DFT results

Gd4P3Sb [Cmmm] | hybrid DFT (HSE06) | heat of formation -1.6 eV per atom
trigonal CaSrNCl [P-3m1, No. 164] | hybrid DFT (HSE06) (remark: doubtful: it includes the strain energy of another functional's geometry) | heat of formation -1.5 eV per atom